First-principles data

Crystal; Space group; Case; Method; Remark; Result
strontium disulfide; I4/mmm; -; DFT-PBEsol; -; electron effective mass 0.48 m_0
strontiofluorite (strontium fluoride); -; biaxially strained by +0.5% in the (110) plane; DFT-r2SCAN; -; "ΔE vs. the undeformed cell 0.327 meV per atom; mean in-plane stress (negative in compression) 0.635 GPa"
GaH₁₂In₃; R3̄m; -; DFT-r2SCAN; -; E_form 0.26 eV atom⁻¹
MoSi₈Ta₂Zr; C222; -; PET-OMAD-S (machine-learned potential); -; E_form -0.57 eV atom⁻¹
C₂GeSi; C2/m; -; WC; doubtful: it includes the strain energy of another functional's geometry; E_form 0.46 eV atom⁻¹
Al₂CoNi; Cmcm; biaxially strained by +2% in the (001) plane; DFT-PBE; -; "density of states N(E) averaged over approximately EF ± 0.2 eV 0.668 states/eV per atom; spin polarization around the Fermi energy -15.24 %; largest atomic spin magnetic moment 0.400 μB; ΔE vs. the undeformed cell 9.119 meV per atom; mean in-plane stress (negative in compression) 6.029 GPa"
TmCr5Cd; P63/mmc; -; DFT-PBE; -; "lattice parameter a 5.058 Å; unit-cell parameter c 19.72 Å"
PtPdSi2; P21/m; -; DFT-PBEsol; -; "minimum distance from Pd to its nearest neighbors 2.419 Å; first-shell Pd bond distance (max.) 2.872 Å"